{"formula": "VPtRu3Si5", "sg": "P4mm, #99", "xc": "optB86b-vdW", "calculated energy band gap [eV]": 0.0}